Simulation summary

B at the Hf position in baddeleyite-type HfO2 (total magnetic moment 2 μB for q = +1 and 1 μB for q = 0) was studied in hybrid DFT (HSE06) (remark: it has rearranged away from the named sites; the same atoms are lower as another defect; such values missed their lab check), where its ħΩ (charge +1, +1/0 configuration coordinate) equals 25 meV, its reorganisation energy λ for q = 0, starting at the q = +1 equilibrium geometry equals 1.32 eV, its Huang-Rhys parameter for charge state 0, from the relaxed geometry of charge state +1 equals 39, its ħΩ (charge 0, +1/0 configuration coordinate) equals 29 meV and its FWHM at 0 K of the luminescence from electron capture by a centre of charge +1 equals 0.54 eV.